r2SCAN on r2SCAN+rVV10 geometries predicts that a surface Si atom (bonded to 4 O; 1.3 Å below the surface's top heavy atom; one of 10 alike) of α-quartz SiO2(10-10) with 7.6 vicinal silanols per nm² has a ground-state partial charge on Si from Bader analysis of 3.22 e, a net Bader charge of the core-ionized silicon atom, core-hole charge included of 3.49 e and a max–min spread in initial-state Si 2p3/2 chemical shifts among like atoms of 0.21 eV.